Computed values

Calculations on Cu2ZrSe3 in C2/m with r²SCAN yield a C11 of 103 GPa, a C12 of 34.4 GPa, a C13 of 34.5 GPa, a C22 of 113 GPa, a C23 of 34.9 GPa and a C33 of 73.8 GPa.

Calculations on Pt3Zn8 in C2/m with r²SCAN yield a C11 of 232 GPa, a C12 of 122 GPa, a C13 of 98.9 GPa, a C22 of 200 GPa, a C23 of 143 GPa and a C33 of 217 GPa.

With r²SCAN, we obtain for Sc<sub>2</sub>Co<sub>3</sub>Si<sub>5</sub> in C2/c, no. 15 a C46 of -12.6 GPa.

With r²SCAN, we obtain for Sr<sub>4</sub>Al<sub>6</sub>O<sub>12</sub>Te in I-43m, no. 217 a C11 of 123 GPa, a C12 of 69.8 GPa and a C44 of 49.8 GPa.

With r²SCAN, we obtain for NbPd<sub>5</sub> in Cmmm, no. 65 a C44 of 87.2 GPa, a C55 of 106 GPa and a C66 of 96.3 GPa.

Calculations on Co<sub>2</sub>Ni in P-3m1, no. 164 with r²SCAN yield a C11 of 411 GPa, a C12 of 156 GPa, a C13 of 117 GPa, a C33 of 421 GPa, a C44 of 88.4 GPa and a C14 of -43.0 GPa.

With r²SCAN, we obtain for W<sub>2</sub>Mo<sub>6</sub>Cr in P-3m1, no. 164 a C11 of 422 GPa, a C12 of 160 GPa, a C13 of 185 GPa, a C33 of 393 GPa, a C44 of 146 GPa and a C14 of 26.0 GPa.

Calculations on Bi<sub>2</sub>AlSe<sub>2</sub>BrCl<sub>4</sub> in P-1, no. 2 with r2SCAN+rVV10 yield a C24 of 2.0 GPa, a C25 of -1.5 GPa, a C26 of -2.9 GPa, a C34 of 1.9 GPa, a C35 of -4.7 GPa and a C36 of -0.1 GPa.